DFT results

crystal  space group  functional  B0 [GPa]
Sc3Se2S2  C2/m  r2SCAN  63
Ga3Ti7  C2/m  r2SCAN  110
CrInF3  C2/m  r²SCAN+U+rVV10  30
perovskite-type Rh3HoB  -  r2SCAN  199